Simulation summary

trinickel aluminide in Pm-3m, interstitial iodine (I(i)), I pushes one Al aside and takes its lattice position, HI/H2 atmosphere at 1 bar of each gas, barring compound formation / r²SCAN (remark: not checked against measurements; run without spin, though r2SCAN would give the crystal moments; the lowest interstitial has a host atom off its site, which may take a high barrier to reach; in the undisturbed crystal it would dissolve less, bind to vacancies much more strongly and perhaps move faster; the small cell strains the interstitial, raising its energy) / base-10 logarithm of the solid solubility of iodine at 100 °C in atoms per matrix atom -93.6 / base-10 logarithm of the solid solubility of iodine at 400 °C in atoms per matrix atom -53.7 / base-10 logarithm of the solid solubility of iodine at 800 °C in atoms per matrix atom -35.0
gaseous CHFClBr, name: bromochlorofluoromethane / G0W0@ωB97X-D3(BJ)//ωB97X-D3(BJ) / binding energy of occupied level 1 counted down from the HOMO, degenerate levels counted once 11.2 eV / binding energy of occupied level 2 counted down from the HOMO, degenerate levels counted once 11.4 eV / binding energy of occupied level 3 counted down from the HOMO, degenerate levels counted once 12.1 eV / binding energy of occupied level 4 counted down from the HOMO, degenerate levels counted once 12.7 eV / binding energy of occupied level 5 counted down from the HOMO, degenerate levels counted once 14.1 eV / binding energy of occupied level 6 counted down from the HOMO, degenerate levels counted once 14.7 eV
(011) twin grain boundary in MnP-type NiSi decorated with interstitial N atoms, 1.51 at/nm² of solute / LAK + Landauer transport (remark: the same calculation in r2SCAN missed its lab check on pure metals' clean boundaries; may not be converged) / increase in resistance-area product over the clean boundary 0.51 fΩ m² / AR 2.39 fΩ m² / mean reflection coefficient for electrons 57.2 % / ballistic Landauer conductance per unit area 0.2390 ×10¹⁵ S/m²
solid Lu(hmds)(C5Me5)2, hypothetical molecular crystal built by substitution into the La analogue's structure, P-3, 6 f.u. per primitive cell / r²SCAN-D4//rev-vdW-DF2 (remark: the same calculation in rev-vdW-DF2 missed its lab check on differences between like compounds) / magnitude of the static lattice energy (vibrations neglected) 126.3 kJ mol⁻¹ / sublimation enthalpy at 298 K from the static energy with a −2RT correction 121.3 kJ mol⁻¹ / D4 contribution to ΔE_sub (static) 94.3 kJ mol⁻¹
one Mg adatom on a θ-TaN(0001) slab whose next N layer is wholly NH / rev-vdW-DF2 (remark: an idealized termination) / nearest-neighbour distance to N at the preferred adsorption site 2.05 angstrom / height above the topmost atom of the clean surface at the most stable adsorption site 0.23 angstrom / net Bader charge at the lowest-energy adsorption site 1.28 e / absolute Hirshfeld spin moment of the adatom at its most stable site 0.32 μ_B
unfunctionalized RuAl(110), ordered monolayer of the thiol C4H10S (R-SH → RS* + ½ H2, R = butyl), Γ = 5.32 molecules nm⁻², 2/cell / optB88-vdW on rev-vdW-DF2 geometries (remark: not checked against measurements; r2SCAN+rVV10's magnetism here may be an artefact; noisy by about 0.05 eV) / work function Φ of the uncoated substrate 4.91 eV
ligand-exchange intermediate for MoCl4(g) + Al(C2H5)3(g) → Mo(C2H5)Cl3(g) + Al(C2H5)2Cl(g), total spin 1, having the pre-existing bonds as well as the new ones / PBE0-D3(BJ)//ωB97X-D3(BJ) (ωB97X-V for some structures) (remark: not checked against measurements) / 298 K enthalpy referenced to the isolated reactants -108.7 kJ mol⁻¹
germanium in Fd-3m, Na_i at the 90° Shockley partial, Burgers vector 1/6⟨112⟩, line along ⟨110⟩, glide plane (111), core structure: glide set, with the double-period reconstruction, one defect per 16.1 Å of line / HSE06 on r²SCAN geometries (remark: the same calculation in r2SCAN missed its lab check in Si; an electronic state is unsure) / binding energy to the dislocation (positive = attractive) at a Fermi level 0.04 eV above the VBM 1.04 eV / binding energy to the dislocation (positive = attractive) at a Fermi level 0.61 eV above the VBM 1.04 eV
amorphous In-Ga oxide (In:Ga = 2:1), In atom (bonded to 5 O at 2.06 to 2.22 Å), defect-free, quenched sample 5 / LAK on r²SCAN geometries (remark: such values missed their lab check, which had only other elements; a learned potential made the glass) / nuclear quadrupole interaction constant C_Q(¹¹⁵In) 159 MHz
bixbyite indium(III) oxide in Ia-3, fluorine–carbon complex (F(O)–C(O)), charge 0, spin 1/2, about C1 symmetry, nucleus: In with 5 O at 2.18 to 2.21 Å and 1 C at 2.33 Å, 2.33 Å from the atom with the most spin / PBEsol on HSE06 geometries (remark: this charge is never the stable one) / indium-115 quadrupole coupling constant eQV_zz/h 150 MHz / Voronoi atomic spin population ρ 0.049 electrons
PtAl2 in Fm-3m, dissolved Mn, rich limits set by the pure elements or spontaneous vacancies, ignoring other compounds / RPBE on r²SCAN geometries (remark: the same calculation in r2SCAN missed its lab check) / equilibrium activation energy for diffusion by the Al vacancy mechanism, relative to its most stable site (Pt-rich limit) 1.69 eV / equilibrium activation energy for diffusion by the Al vacancy mechanism, relative to its most stable site (Al-rich limit) 3.66 eV
formation of Zn(C2H4)(C2H5) and NH3 from Zn(C2H5)2 and NH2 via gas-phase abstraction / transition-state theory with Eckart tunneling on ωB97M-V//ωB97X-D3(BJ) (remark: overstated, as the saddle lies below the reactants) / base-10 logarithm of the high-pressure-limit probability of reaction per collision at 100 °C -1.6 / base-10 logarithm of the high-pressure-limit probability of reaction per collision at 200 °C -2.2 / base-10 logarithm of the high-pressure-limit probability of reaction per collision at 300 °C -2.6 / base-10 logarithm of the high-pressure-limit probability of reaction per collision at 400 °C -2.8
V2N in P-31m, Ag migration by the vacancy mechanism, on V's site, paired with a vacancy of V, rich limits set by the pure elements or spontaneous vacancies, ignoring other compounds / RPBE on r²SCAN geometries (remark: the same calculation in r2SCAN missed its lab check; diffusion in real samples may be far faster) / diffusion activation energy at the equilibrium vacancy concentration under V-rich conditions 4.73 eV / diffusion activation energy at the equilibrium vacancy concentration under N-rich conditions 3.46 eV
bare hexagonal La2O3(0001) surface, C atom (bonded to 3 H and N; one of 4 alike) of intact adsorbed SiMe2(NMe2)2, θ = 0.83 nm⁻² / PBEsol ΔSCF on r²SCAN+rVV10 geometries (remark: its lab check passed, but had no case like this; a little less sure, as it converged slowly) / binding energy E_b of the carbon 1s level with respect to the vacuum level of the surface without adsorbates (calibrated to one measured line) 289.72 eV
clean (110)-oriented GaAs surface, F atom (bonded to As of the surface) of reacted F2 (split into F (on As) and F (on Ga)), θ = 0.74 nm⁻² / r²SCAN ΔSCF on r²SCAN+rVV10 geometries (remark: not checked against measurements; other products may be lower) / F 1s core-level shift (CLS) from F bonded to F in the free F2 molecule -7.37 eV / initial-state F 1s CLS vs F bonded to F in F2(g) -3.32 eV / final-state contribution to the F 1s core-level shift relative to F bonded to F in gas-phase F2 -4.05 eV
ruthenium monosilicide in Pm-3m, interstitial molybdenum (Mo(i)) / RPBE on r²SCAN geometries (remark: not checked against measurements; it pushes an atom of Ru off its site) / heat of solution of Mo from bulk molybdenum 7.14 eV